DFT results

Calculations on triclinic AgSnF6 (space group P-1, no. 2) with PBEsol yield a bulk modulus B of 15 GPa. With r2SCAN+rVV10, we obtain for orthorhombic Ca3Au2Bi2 (space group Immm, no. 71) a bulk modulus B of 49 GPa. Calculations on tetragonal Hf2Zr2O (space group P4/mmm, no. 123) with r²SCAN yield a bulk modulus B of 138 GPa. Calculations on cubic BeO (space group Fm-3m, no. 225) with r²SCAN yield a bulk modulus B of 261 GPa. In the lab, BeO (wurtzite, P63mc) shows a bulk modulus of 222.83 GPa (298 K, isothermal, Hill average of single-crystal elastic constants, ultrasonic pulse). With r²SCAN, we obtain for monoclinic TlSbO4 (space group P21/c, no. 14) a bulk modulus B of 152 GPa. Calculations on hexagonal Ta3NbS6 (space group P6322, no. 182) with r²SCAN yield a bulk modulus B of 109 GPa. Calculations on rhombohedral Bi2Sn3Te6 (space group R-3m, no. 166) with r2SCAN+U yield a bulk modulus B of 26 GPa. With r2SCAN+U, we obtain for triclinic BaMnP2O7 (space group P-1, no. 2) a bulk modulus B of 60 GPa. With r2SCAN+rVV10, we obtain for cubic Zn3MnSe4 (space group P-43m, no. 215) a bulk modulus B of 64 GPa. Calculations on imiterite (Ag2HgS2) (space group P21/c) with r2SCAN+rVV10 yield a bulk modulus B of 66 GPa. With r2SCAN+rVV10, we obtain for rhombohedral Y2SiTe (space group R-3m, no. 166) a bulk modulus B of 65 GPa. Calculations on orthorhombic SiAs2 (space group Pbam) with r2SCAN+D4 yield a bulk modulus B of 25 GPa.